{"compound": "clean TiN(100) surface", "system": "reaction Ru(EtCp)2 → C14H17Ru* + H* (by C-H scission, on the surface's metal atoms; Ru(EtCp)2 = bis(ethylcyclopentadienyl)ruthenium) at a full inhibitor layer of butanoic acid (bound by nPrCOOH → C4H7O2* + ½ H2; 5.6 per nm²), 1.78 nm² periodic slab, gas held at 10 Pa", "method": "transition-state theory on rev-vdW-DF2//r2SCAN+rVV10", "remark": "not checked against measurements; from a constrained structure, not a true saddle; the final products' energy is unknown; with estimated vibrations", "log10 of the net rate per site in s⁻¹, ignoring competing reactions (150 °C)": -51.8, "log10 of the net rate per site in s⁻¹, ignoring competing reactions (250 °C)": -42.1, "log10 of the net rate per site in s⁻¹, ignoring competing reactions (350 °C)": -35.5}